DFT results

When a gallium substitutional on indium (Ga_In) (5-fold site) in orthorhombic CaAg2In2 [Fmmm] (1 out of 12) is calculated with PBEsol, the lattice constant a is 6.125 Å, the lattice constant b is 6.098 Å, the lattice constant c is 24.59 Å, the mean distance from the doped site to its 5 nearest neighbours is 2.606 Å and the change in volume per atom is -1.145 %.

When Cu substituting for Zn in Sc2ZnAl3 [P63/mmc] (1 in 6) is calculated with r2SCAN, the lattice constant a is 5.345 Å, the lattice constant c is 8.479 Å, the mean distance from the doped site to its 6 nearest neighbours is 2.589 Å and the change in volume per atom is -0.558 %.

We ran r2SCAN on a zinc substitutional on iron (Zn_Fe) in tetragonal FeCoPdNi [P4mm] (1 out of 8) and found that its lattice constant a is 2.607 Å, its lattice constant c is 7.219 Å, its mean distance from the doped site to its 12 nearest neighbours is 2.623 Å and its change in volume per atom is 0.681 %.

We ran PBEsol on a (110) slab of MoIr (~10 Å thick ({100} of the parent cubic lattice)) and found that its lattice constant a is 3.873 Å, its lattice constant b is 3.878 Å, its mean distance to the nearest neighbour is 2.663 Å and its height between the outermost atoms is 7.553 Å.

We ran PBEsol on Mg substituting for Bi (5-fold site) in UBi2 [P4/nmm] (6.25% Mg) (remark: not the ground state) and found that its lattice constant a is 4.437 Å, its lattice constant c is 8.724 Å, its mean distance from the doped site to its 5 nearest neighbours is 3.299 Å and its change in volume per atom is 0.402 %.

We ran r2SCAN on Hf3Mn2Ir [P4/mmm] and found that its lattice constant a is 3.182 Å and its lattice constant c is 9.579 Å.

We ran r2SCAN on YScIn2N4 [C2/m] and found that its lattice constant a is 21.50 Å, its lattice constant b is 3.327 Å and its lattice constant c is 5.768 Å.

When a phosphorus substitutional on oxygen (P_O) (5-fold site) in orthorhombic Sr2ZrO4 [Pbam] (1 out of 16) is calculated with HSE06, the lattice constant a is 6.070 Å, the lattice constant b is 10.87 Å, the lattice constant c is 3.373 Å, the mean distance from the doped site to its nearest neighbour is 2.576 Å and the change in volume per atom is 6.598 %.

We ran r2SCAN on hexagonal V3Pd4 [P6/mmm] and found that its lattice constant a is 4.801 Å and its lattice constant c is 4.935 Å.

When tetragonal TiNb2Mn3 [P4/mmm] is calculated with PBEsol, the lattice constant a is 3.000 Å, the lattice constant c is 8.978 Å, the density is 8.190 g/cm³, the mean distance to the nearest neighbour is 2.591 Å and the mean distance from Nb to its 8 nearest neighbours is 2.601 Å.

When a titanium substitutional on scandium (Ti_Sc) (8-fold site) in trigonal Sc3Zn2Ga [P-3m1] (1 out of 18) is calculated with r2SCAN, the lattice constant a is 4.694 Å, the lattice constant c is 5.756 Å, the mean distance from the doped site to its 8 nearest neighbours is 2.767 Å and the change in volume per atom is -1.090 %.

We ran r2SCAN on a cobalt substitutional on hafnium (Co_Hf) in tetragonal perovskite strontium hafnate (1 out of 6) and found that its lattice constant a is 5.650 Å, its lattice constant c is 8.168 Å, its mean distance from the doped site to its 6 nearest neighbours is 1.917 Å and its change in volume per atom is -4.031 %.